Calculated properties

| crystal | symmetry | system | method | remark | result |
|---|---|---|---|---|---|
| C15 Laves phase BaPd2 | - | holes | HSE06+SOC | - | Seebeck coefficient S at T = 900 K and doping concentration 1e+18 cm⁻³ -43 μV K⁻¹; Seebeck coefficient S at T = 900 K and doping concentration 1e+19 cm⁻³ -42 μV K⁻¹; Seebeck coefficient S at T = 900 K and doping concentration 1e+20 cm⁻³ -38 μV K⁻¹; Seebeck coefficient S at T = 900 K and doping concentration 1e+21 cm⁻³ 20 μV K⁻¹ |
| ullmannite-type BiIrTe | - | - | r2SCAN+SOC | The undoped crystal's own electrons and holes change the coefficient by 10 μV/K or more up to 10¹⁸ per cm³ at 600 K and up to 10¹⁹ at 900 K, and the second set's often at heavier doping and lower temperature too. Those values hang on the gap, and on giving electrons and holes the same relaxation time. r2SCAN usually makes a gap too narrow. HSE06 gives these bands a gap of 0.86 eV | intrinsic S at T = 300 K (DOS scattering model) -43 μV K⁻¹; intrinsic S at T = 600 K (DOS scattering model) 124 μV K⁻¹; intrinsic S at T = 900 K (DOS scattering model) 97 μV K⁻¹ |
| CaInF5 | C2/c | - | r2SCAN meta-GGA | - | conduction-band Fröhlich electron–phonon coupling constant 4.94; electron polaron binding energy E_p 233 meV; m*_pol (electron) 2.5 mₑ; Fröhlich α (holes) 14.6; effective longitudinal optical phonon frequency 44 meV |
| pyrochlore neodymium ruthenate | - | - | PBEsol+U | without LO-TO splitting | highest Γ-point phonon frequency 668 cm^-1 |